Simulation summary

TiGaB (titanium gallium boride) (P-6m2); MACE-MPA-0 (machine-learned potential); energy of formation -0.3 eV per atom